Compound	System	Theory	Remark	¹¹⁵In C_Q [MHz]
am-InGaZnO4	In atom (bonded to 5 O; to 6 O without the defect; 3.43 Å from the defect) at interstitial H (charge -1; as H on metal; nearest metals In at 1.7 Å, Ga at 1.9 Å, Ga at 2.9 Å, In at 3.4 Å and In at 3.5 Å)	LAK on r²SCAN geometries	such values missed their lab check, which had only other elements; a learned potential made the glass; usually not the lowest form at this charge	233